Simulation summary

At the r2SCAN level, Sb(Mg) in rutile MgF2 in P4_2/mnm shows a distance from the Sb atom to its nearest neighbour, F (charge +3) of 1.89 Å, a displacement of the Sb atom from the lattice site (charge +3) of 0.00 Å, a distance from the Sb atom to its nearest neighbour, F (charge +2) of 2.01 Å, a displacement of the Sb atom from the lattice site (charge +2) of 0.01 Å, a distance from the Sb atom to its nearest neighbour, F (charge 0) of 2.18 Å and a displacement of the Sb atom from the lattice site (charge 0) of 0.03 Å. According to DD-RSH-CAM, Sb(Al) in alpha-AlF3 has a distance from the Sb atom to its nearest neighbour, F (charge +2) of 1.83 Å, a displacement of the Sb atom from the lattice site (charge +2) of 0.01 Å, a distance from the Sb atom to its nearest neighbour, F (charge 0) of 2.06 Å, a displacement of the Sb atom from the lattice site (charge 0) of 0.11 Å, a distance from the Sb atom to its nearest neighbour, F (charge -2) of 1.99 Å and a displacement of the Sb atom from the lattice site (charge -2) of 0.97 Å.